DFT results

KAlSeTe (I2₁2₁2₁, No. 24), +3.6% strain along [010], no Poisson relaxation; PBEsol (remark: without LO-TO splitting); ω_max(Γ) 368 cm^-1
Mg₅Se₂Te₃ (I-4m2, No. 119), under uniaxial strain of -0.8% in the [001] direction; LDA; calculated Eg 2.00 eV